Simulation summary

compound & system & functional & reverse activation barrier from the separately adsorbed products [eV] & energy of the transition state relative to the gas-phase reactant [eV] \\
\hline
dissociation of adsorbed H₂ into 2 H adatoms on Mo(110) at a Cp coverage of 2.3 nm⁻² & 1.75 nm² surface supercell & RPBE//rev-vdW-DF2 & 1.02 & -0.06 \\